DFT results

MEAM (force field) gives rock-salt TiC (space group Fm-3m) (+1.5% uniaxial strain along [001]) an elastic strain energy of 3.565 meV atom⁻¹ and a uniaxial tensile stress (negative in compression) of 6.931 GPa. rigid-ion Morse (force field) predicts that Mg2SiO4 (space group P-3m1) (+1.5% biaxial strain in the (0001) plane) has an elastic strain energy of 2.968 meV atom⁻¹ and an average in-plane stress (tensile positive) of 2.843 GPa. r2SCAN predicts that trigonal CsScGeBr6 (space group P312) (+3% shear deformation between [11-20] and [0001]) has an elastic strain energy of 0.540 meV atom⁻¹ and a τ of 0.141 GPa. PBEsol gives monoclinic CsRb2Ir3S6 (space group Cm) (biaxially strained by -2% in the (001) plane) an elastic strain energy of 10.31 meV atom⁻¹ and an average in-plane stress (tensile positive) of -3.993 GPa. GFN1-xTB (tight binding) gives rhombohedral In7N2P4As (space group R3m) (-0.75% uniaxial strain parallel to [11-20]) an elastic strain energy of 0.318 meV atom⁻¹ and a uniaxial tensile stress (negative in compression) of -0.447 GPa. SevenNet-0 (machine-learned potential) predicts that tetragonal Mn3FeAl4 (space group P4/mmm) (biaxially strained by +1.5% in the (110) plane) has an elastic strain energy of 4.377 meV atom⁻¹ and an average in-plane stress (tensile positive) of 3.527 GPa. PBEsol gives tetragonal CdZnGeSe4 (space group I-4) (+2.4% uniaxial strain parallel to [100]) an elastic strain energy of 1.354 meV atom⁻¹ and a uniaxial tensile stress (negative in compression) of 0.756 GPa. r2SCAN gives orthorhombic Al2Ga2SbAs3 (space group Pmm2) (biaxially strained by +1.5% in the (001) plane) an elastic strain energy of 3.707 meV atom⁻¹ and an average in-plane stress (tensile positive) of 1.597 GPa. PBEsol gives Ta3N5 (space group Cmcm) (+2.25% biaxial strain in the (010) plane, other dimensions held) an elastic strain energy of 22.44 meV atom⁻¹ and an average in-plane stress (tensile positive) of 12.01 GPa. PET-MAD-S 1.6 (machine-learned potential) predicts that rhombohedral BiAlO3 (space group R3c) (+2.25% shear strain between [1-100] and [11-20]) has an elastic strain energy of 1.731 meV atom⁻¹ and a τ of 2.255 GPa. PBEsol predicts that γ-magnesium orthogermanate (+3% uniaxial strain parallel to [001]) has an elastic strain energy of 5.577 meV atom⁻¹ and a uniaxial tensile stress (negative in compression) of 6.192 GPa. PET-OMat-S (machine-learned potential) predicts that tetragonal cadmium diarsenide (space group I4122) (ε = -2.4% along [110], all other strain components zero) has an elastic strain energy of 2.798 meV atom⁻¹ and a uniaxial tensile stress (negative in compression) of -1.429 GPa. PBEsol gives AlZn3 (space group R-3m) (+3% biaxial strain in the (0001) plane, other dimensions held) (remark: doubtful) an elastic strain energy of 15.09 meV atom⁻¹. HSE12s+SOC predicts that W8NbMo (space group P-1) (-4.5% biaxial strain in the (001) plane, other dimensions held) has an elastic strain energy of 163.0 meV atom⁻¹ and an average in-plane stress (tensile positive) of -40.37 GPa. LDA gives CsSbCl6 (space group R-3) (-1.2% biaxial strain in the (0001) plane) an elastic strain energy of 1.118 meV atom⁻¹ and an average in-plane stress (tensile positive) of -0.591 GPa. r2SCAN predicts that tetragonal MgIn2GeN4 (space group I-42m) (biaxially strained by -0.5% in the (100) plane) has an elastic strain energy of 0.409 meV atom⁻¹ and an average in-plane stress (tensile positive) of -0.969 GPa.